Simulation summary

Within PBEsol, the (10-10) surface of LaPdGa in P-62m (18.6 Å film) is found to have a γ_surf of 1.2 J m-2.

Within HSE06, orthorhombic K2Ag2TiS4 in C222 is found to have a calculated widest DOS gap near the Fermi level EF of 2.546 eV and a calculated energy gap between occupied and unoccupied states of 2.546 eV.